Calculated properties

DFT (r2SCAN) gives Ca2ZnN2 in I4/mmm a bulk modulus K of 88 GPa.

DFT (r2SCAN) predicts that SrAg2Al10 in Fmmm has a bulk modulus K of 77 GPa.

DFT (r2SCAN) predicts that Nb14MoZn in P4/mmm has a bulk modulus K of 175 GPa.

DFT (r2SCAN) predicts that PrCuCd in P-62m has a bulk modulus K of 68 GPa.

DFT (r2SCAN) predicts that Ca3MnN3 in Cmcm has a bulk modulus K of 95 GPa.

DFT (r2SCAN) gives Y3Au2In3 in P-62m a bulk modulus K of 78 GPa.

DFT (r2SCAN) predicts that CoPt12Sn3 in P4/mmm has a bulk modulus K of 226 GPa.

DFT (r2SCAN) predicts that Nb4FeSi in P4/mcc has a bulk modulus K of 187 GPa.